formula & space group & functional & mean distance from the P site to its first shell of neighbours [Å] \\
\hline
LaP3O8 & Cm, monoclinic & GGA-PBEsol & 2.044 \\
Pb3Si3P8 & Pm, monoclinic & GGA-PBE & 2.373 \\